DFT results

## H2O adsorbate on the silicon-terminated (111) face of NiSi2 already covered by 15.6 additional silicon atoms per square nanometer, supercell area of 1.15 nm²
r2SCAN+rVV10//rev-vdW-DF2 results
remark: the same calculation in rev-vdW-DF2 missed its lab check on clean surfaces; it binds differently on the clean surface
change in adsorption energy from the clean surface (positive if weaker): 0.15 eV

## otherwise H-covered 3C-SiC(001)-2×1, reaction NH2* → NH* + H* (decomposition of an adsorbed fragment; the group's H moves to a surface Si atom that is bonded to its site) at the two atoms of one dimer (Si-NH2 and bare Si), 1.52 nm² supercell
r2SCAN+rVV10 results
remark: this method missed its lab check on barriers; other bonds change too; the reference surface relaxed to a lower form
reverse barrier: 0.61 eV